{"formula": "SrTaO2N", "sg": "C2221", "xc": "r2SCAN shifted to the HSE06 gap", "static index of refraction (electronic only)": 2.44, "electronic dielectric constant": 5.95, "index of refraction n for 589 nm light": 2.67, "Δn (long-wavelength limit)": 0.331, "birefringence at 589 nm": 0.597, "lowest photon energy with direct absorption coefficient α_dir ≥ 1 μm⁻¹ [eV]": 2.27}
{"formula": "tetragonal Ba2SrIn2O6", "sg": "I4/mmm, No. 139", "xc": "r2SCAN shifted to the HSE06 gap", "static index of refraction (electronic only)": 1.97, "electronic dielectric constant": 3.88, "index of refraction n for 589 nm light": 2.04, "Δn (long-wavelength limit)": 0.032, "birefringence at 589 nm": 0.042, "lowest photon energy with direct absorption coefficient α_dir ≥ 1 μm⁻¹ [eV]": 3.05}